Simulation summary

Compound & Space group & System & Method & BSE absorption cross-section at the first O K-edge peak [Mb] \\
\hline
NOF & #19 & element: O & the Bethe-Salpeter equation for an X-ray absorption spectrum (on r2SCAN's bands) & 4.99 \\